Simulation summary

| Formula | Symmetry | System | Method | Remark | Result |
|---|---|---|---|---|---|
| diamond cubic Si | Fd-3m | Pt on Si's site next to interstitial O, charge 0, Cs symmetry, local vibrational mode: the highest of 2, an asymmetric Si-O-Si stretch | r²SCAN | - | isotope shift of the harmonic wavenumber (¹⁸O in place of ¹⁶O at the defect's O) -51.1 cm-1 |
| 4H-silicon carbide | - | Si_C defect, 4H polytype, charge +1, nearly C3v symmetry, local vibrational mode: the only one, in a phonon gap | r²SCAN | its lab check passed, but had no case like this; may depend on the cell's size and k-points | isotope shift of the harmonic wavenumber (³⁰Si in place of ²⁸Si at the defect's Si) -10.0 cm-1 |
| monoclinic hafnia | P2₁/c, monoclinic | Si_Hf–Cuᵢ center, charge -1, C1 symmetry, local vibrational mode: the highest of 2, mainly a stretch of O-Si | r²SCAN | its lab check passed, but had no case like this; may lie within the host's longitudinal optical band | isotope shift of the harmonic wavenumber (³⁰Si in place of ²⁸Si at the defect's Si) -4.8 cm-1 |